DFT results

Within r2SCAN + SOC, ScTa(PO4)2(SO4) in Cc is found to have a valence spin splitting of 0.00 meV, a conduction spin splitting of 12 meV and a conduction spin splitting coefficient α of 0.10 eV Å.
Tl2SrSe2 in R-3m was studied in r2SCAN + SOC, where its valence spin splitting equals 0.00 meV, its valence spin splitting coefficient α equals 0.00 eV Å, its conduction spin splitting equals 0.00 meV and its conduction spin splitting coefficient α equals 0.00 eV Å.
Rb2Li2ZrO4 in C2/m was studied in r2SCAN + SOC, where its valence spin splitting equals 0.00 meV, its valence spin splitting coefficient α equals 0.00 eV Å, its conduction spin splitting equals 0.00 meV and its conduction spin splitting coefficient α equals 0.00 eV Å.
Within r2SCAN + SOC, In2SnS4 in Cmcm is found to have a valence spin splitting of 0.00 meV, a valence spin splitting coefficient α of 0.00 eV Å, a conduction spin splitting of 0.00 meV and a conduction spin splitting coefficient α of 0.00 eV Å.
Within r2SCAN + SOC, ordered FrI0.75Cl0.25 in Cmmm is found to have a valence spin splitting of 0.00 meV, a valence spin splitting coefficient α of 0.00 eV Å, a conduction spin splitting of 0.00 meV and a conduction spin splitting coefficient α of 0.00 eV Å.
LaNI in C2/m was studied in r2SCAN + SOC, where its valence spin splitting equals 0.00 meV, its valence spin splitting coefficient α equals 0.00 eV Å, its conduction spin splitting equals 0.00 meV and its conduction spin splitting coefficient α equals 0.00 eV Å.
Na4TiO4 in P-1 was studied in r2SCAN + SOC, where its valence spin splitting equals 0.00 meV, its valence spin splitting coefficient α equals 0.00 eV Å, its conduction spin splitting equals 0.00 meV and its conduction spin splitting coefficient α equals 0.00 eV Å.
TiSnF6 in C2/c was studied in r2SCAN + SOC, where its valence spin splitting equals 0.00 meV, its valence spin splitting coefficient α equals 0.00 eV Å, its conduction spin splitting equals 0.00 meV and its conduction spin splitting coefficient α equals 0.00 eV Å.
Hf3N4 in Pnma was studied in r2SCAN + SOC, where its valence spin splitting equals 0.00 meV, its valence spin splitting coefficient α equals 0.00 eV Å, its conduction spin splitting equals 0.00 meV and its conduction spin splitting coefficient α equals 0.00 eV Å.
In3I2Cl in I4/mmm was studied in r2SCAN + SOC, where its valence spin splitting equals 0.00 meV, its valence spin splitting coefficient α equals 0.00 eV Å, its conduction spin splitting equals 0.00 meV and its conduction spin splitting coefficient α equals 0.00 eV Å.
BiZnF5 in P21/c was studied in r2SCAN + SOC, where its valence spin splitting equals 0.00 meV, its valence spin splitting coefficient α equals 0.00 eV Å, its conduction spin splitting equals 0.00 meV and its conduction spin splitting coefficient α equals 0.00 eV Å.
Within r2SCAN + SOC, KNaZn2P2 in P-3m1 is found to have a valence spin splitting of 0.00 meV, a valence spin splitting coefficient α of 0.00 eV Å, a conduction spin splitting of 0.00 meV and a conduction spin splitting coefficient α of 0.00 eV Å.
C16H8F4N2S2 in P21/c was studied in r2SCAN + SOC, where its valence spin splitting equals 0.00 meV, its valence spin splitting coefficient α equals 0.00 eV Å, its conduction spin splitting equals 0.00 meV and its conduction spin splitting coefficient α equals 0.00 eV Å.
Within r2SCAN + SOC, podlesnoite (BaCa2(CO3)2F2) is found to have a valence spin splitting of 0.00 meV, a valence spin splitting coefficient α of 0.00 eV Å, a conduction spin splitting of 0.00 meV and a conduction spin splitting coefficient α of 0.00 eV Å.
Within r2SCAN + SOC, MgTi2O2(PO4)2 in Fdd2 is found to have a valence spin splitting of 0.00 meV and a conduction spin splitting of 0.00 meV.
Within r2SCAN + SOC, LaH2I in R-3m is found to have a valence spin splitting of 0.00 meV, a valence spin splitting coefficient α of 0.00 eV Å, a conduction spin splitting of 0.00 meV and a conduction spin splitting coefficient α of 0.00 eV Å.
Within r2SCAN + SOC, Cs2NbSeBr5 in I4mm is found to have a valence spin splitting of 0.00 meV and a conduction spin splitting of 0.00 meV.
Within r2SCAN + SOC, C2O3F6 in P-1 is found to have a valence spin splitting of 0.00 meV, a valence spin splitting coefficient α of 0.00 eV Å, a conduction spin splitting of 0.00 meV and a conduction spin splitting coefficient α of 0.00 eV Å.
Li2ZnAt4 in I-42m was studied in r2SCAN + SOC, where its valence spin splitting equals 3 meV, its valence spin splitting coefficient α equals 0.13 eV Å, its conduction spin splitting equals 6 meV and its conduction spin splitting coefficient α equals 0.32 eV Å.
CH6N6O in P21/c was studied in r2SCAN + SOC, where its valence spin splitting equals 0.00 meV, its valence spin splitting coefficient α equals 0.00 eV Å, its conduction spin splitting equals 0.00 meV and its conduction spin splitting coefficient α equals 0.00 eV Å.
Within r2SCAN + SOC, CaLa2S4 in Pnma is found to have a valence spin splitting of 0.00 meV, a valence spin splitting coefficient α of 0.00 eV Å, a conduction spin splitting of 0.00 meV and a conduction spin splitting coefficient α of 0.00 eV Å.
Be3WN4 in Pmn21 was studied in r2SCAN + SOC, where its valence spin splitting equals 8 meV and its conduction spin splitting equals 40 meV.
Within r2SCAN + SOC, RbNa2InF6 in R3 is found to have a valence spin splitting of 2 meV and a conduction spin splitting of 0.00 meV.
C13H10N2O4 in P-1 was studied in r2SCAN + SOC, where its valence spin splitting equals 0.00 meV, its valence spin splitting coefficient α equals 0.00 eV Å, its conduction spin splitting equals 0.00 meV and its conduction spin splitting coefficient α equals 0.00 eV Å.
Cs3Sr2PaO6 in C2/m was studied in r2SCAN + SOC, where its valence spin splitting equals 0.00 meV, its valence spin splitting coefficient α equals 0.00 eV Å, its conduction spin splitting equals 0.00 meV and its conduction spin splitting coefficient α equals 0.00 eV Å.
Li4InF7 in F-43m was studied in r2SCAN + SOC, where its valence spin splitting equals 0.00 meV and its conduction spin splitting equals 0.00 meV.
Within r2SCAN + SOC, FrAg2AuS2 in C2/m is found to have a valence spin splitting of 0.00 meV, a valence spin splitting coefficient α of 0.00 eV Å, a conduction spin splitting of 0.00 meV and a conduction spin splitting coefficient α of 0.00 eV Å.
LiInF4 in Pbcn was studied in r2SCAN + SOC, where its valence spin splitting equals 0.00 meV, its valence spin splitting coefficient α equals 0.00 eV Å, its conduction spin splitting equals 0.00 meV and its conduction spin splitting coefficient α equals 0.00 eV Å.
Within r2SCAN + SOC, Ag4AlF7 in C2/m is found to have a valence spin splitting of 0.00 meV, a valence spin splitting coefficient α of 0.00 eV Å, a conduction spin splitting of 0.00 meV and a conduction spin splitting coefficient α of 0.00 eV Å.
Tl3Mg2SnCl9 in P-3m1 was studied in r2SCAN + SOC, where its valence spin splitting equals 0.00 meV, its valence spin splitting coefficient α equals 0.00 eV Å, its conduction spin splitting equals 0.00 meV and its conduction spin splitting coefficient α equals 0.00 eV Å.
Within r2SCAN + SOC, β-Li3N is found to have a valence spin splitting of 0.00 meV, a valence spin splitting coefficient α of 0.00 eV Å, a conduction spin splitting of 0.00 meV and a conduction spin splitting coefficient α of 0.00 eV Å.
claudetite II (As2O3) in P21/c was studied in r2SCAN + SOC, where its valence spin splitting equals 0.00 meV, its valence spin splitting coefficient α equals 0.00 eV Å, its conduction spin splitting equals 0.00 meV and its conduction spin splitting coefficient α equals 0.00 eV Å.